Cs1 Ir1 O6 Rb2 [Fm-3m]
functional: SevenNet-0 (machine-learned potential)
remark: doubtful: the cell is unstable against strain in DFT
elastic tensor component C11: 57.21 GPa
elastic tensor component C12: 9.74 GPa
elastic tensor component C44: -22.47 GPa

Ag1 Pd7 [Fm-3m]
functional: PBEsol+SOC
calculated electronic band gap: 0.0 eV

Pt1 Sb1 Te1 [Pmn21]
functional: HSEsol
atomic volume: 24 A^3/atom

Cs1 H2 I1 [Pmmn]
functional: r2SCAN+D3(BJ)
heat of formation: -1.0 eV/atom